Simulation summary

crystal & case & functional & remark & result \\
\hline
reaction Ir(C2H4)2(acac)* → Ir(CH3C(O)CC(CH3)O)(C2H4)2* + H* on Ir(111) precovered with 15.5 Zn per nm² & 1.61 nm² cell, acac: acetylacetonate & harmonic transition-state theory on RPBE//rev-vdW-DF2 & the barrier may be far too high, as the path may not begin at the reactant's lowest pose; may be too fast, as any rise to the separated fragments isn't counted; the reactant is unbound in this method, so this means little & log10 k$_{fwd}$ (s⁻¹) at 200 °C -13.6; log10 k$_{fwd}$ (s⁻¹) at 300 °C -9.1; log10 k$_{fwd}$ (s⁻¹) at 400 °C -5.9 \\
breakup of surface-bound (CH₃)₂NNH₂ into adsorbed N(CH₃)₂ and NH₂ fragments on the (111) face of rhodium already carrying 7.9 NH per square nanometer & periodic surface cell of 1.01 square nanometres & harmonic transition-state theory on optB88-vdW//rev-vdW-DF2 & the same calculation in rev-vdW-DF2 missed its lab check on clean surfaces' barriers; the layer rearranges into a higher form than its reference, and a lower one may exist; may be too fast, as any rise to the separated fragments isn't counted & log10 k$_{fwd}$ (s⁻¹) at 200 °C -2.2; log10 k$_{fwd}$ (s⁻¹) at 300 °C 0.1; log10 k$_{fwd}$ (s⁻¹) at 400 °C 1.7; log10 of the unblocked reaction probability per gas-surface encounter at 300 °C (no blocking by the layer) -10.3 \\
CH$_3$F* → CH$_3$* + F* on Al/Cu-terminated η2-CuAl(001) (axes b < c < a) & - & harmonic transition-state theory on rev-vdW-DF2 & this method missed its lab check on barriers & log10 k$_{fwd}$ (s⁻¹) at 200 °C 9.9; log10 k$_{fwd}$ (s⁻¹) at 300 °C 10.5; log10 k$_{fwd}$ (s⁻¹) at 400 °C 10.9; log₁₀(k_−1/s⁻¹), reverse step, per site with θ = 1 for each reacting adsorbate, T = 300 °C -13.4; log₁₀ of the surface reaction probability per collision from the gas phase at 300 °C -1.6 \\
elementary step CH$_3$OH* → CH$_3$* + OH* on Ru(0001) at an O precoverage of 5.9 nm⁻² & 1.02 nm² cell & harmonic transition-state theory on rev-vdW-DF2 & this method missed its lab check on clean surfaces' barriers & log10 k$_{fwd}$ (s⁻¹) at 200 °C -6.4; log10 k$_{fwd}$ (s⁻¹) at 300 °C -2.9; log10 k$_{fwd}$ (s⁻¹) at 400 °C -0.5; log₁₀(k_−1/s⁻¹), reverse step, per site with θ = 1 for each reacting adsorbate, T = 300 °C -3.6; log10 of the unblocked reaction probability per gas-surface encounter at 300 °C (no blocking by the layer) -11.1 \\
reaction SiCl4* → SiCl3* + Cl* on Si-terminated MnP-type RhSi(011) (axes b < a < c) precovered with 3.8 CH2CHCH2 per nm² & 1.58 nm² cell & harmonic transition-state theory on RPBE//rev-vdW-DF2 & the layer rearranges into a lower form than its reference; counts from the reactant's rearranged layer; the top may be too high, as its layer is in a higher form than the reactant's; the barrier may be too low, as DFT didn't follow the whole path; may be too fast, as any rise to the separated fragments isn't counted; the reactant is unbound in this method, so this means little & log10 k$_{fwd}$ (s⁻¹) at 200 °C -16.5; log10 k$_{fwd}$ (s⁻¹) at 300 °C -11.2; log10 k$_{fwd}$ (s⁻¹) at 400 °C -7.5 \\
MoI$_4$* + SiI$_3$* → MoI$_3$* + SiI$_4$* on the Si-terminated hexagonal MoSi$_2$(10$\bar{1}$1) surface & - & harmonic transition-state theory on r2SCAN+rVV10//rev-vdW-DF2 & the same calculation in rev-vdW-DF2 missed its lab check on barriers; the surface itself rearranges; an adsorbate has partly split & log10 of the forward rate constant in s⁻¹ at 200 °C, per site at unit coverages -9.3; log10 of the forward rate constant in s⁻¹ at 300 °C, per site at unit coverages -5.4; log10 of the forward rate constant in s⁻¹ at 400 °C, per site at unit coverages -2.7 \\
loss of one Cl atom from adsorbed AlHCl to the surface, forming AlH* and Cl*, on Al-terminated NiAl(100) & - & harmonic transition-state theory on RPBE//rev-vdW-DF2 & an earlier saddle may be higher & log10 k$_{fwd}$ (s⁻¹) at 200 °C 6.5; log10 k$_{fwd}$ (s⁻¹) at 300 °C 7.5; log10 k$_{fwd}$ (s⁻¹) at 400 °C 8.1; log₁₀(k_−1/s⁻¹), reverse step, per site with θ = 1 for each reacting adsorbate, T = 300 °C 5.5 \\
Ti(CH$_3$)Cl$_3$* → TiCl$_3$* + CH$_3$* on the Si-terminated C49-TiSi$_2$(021) surface (a < c < b) & - & harmonic transition-state theory on rev-vdW-DF2 & this method missed its lab check on barriers; an adsorbed state has a lower form, perhaps behind a barrier; DFT didn't follow the whole path & log10 k$_{fwd}$ (s⁻¹) at 200 °C 7.3; log10 k$_{fwd}$ (s⁻¹) at 300 °C 8.1; log10 k$_{fwd}$ (s⁻¹) at 400 °C 8.6 \\
BH$_3$(a) → BH$_2$(a) + H(a) on the Mo(321) surface with a preadsorbed bromine density of 7.2 atoms/nm² & 1.11 nm² cell & harmonic transition-state theory on optB88-vdW//rev-vdW-DF2 & the same calculation in rev-vdW-DF2 missed its lab check on clean surfaces' barriers & log10 k$_{fwd}$ (s⁻¹) at 200 °C 12.9; log10 k$_{fwd}$ (s⁻¹) at 300 °C 12.9; log10 k$_{fwd}$ (s⁻¹) at 400 °C 13.0; log₁₀(k_−1/s⁻¹), reverse step, per site with θ = 1 for each reacting adsorbate, T = 300 °C 8.2 \\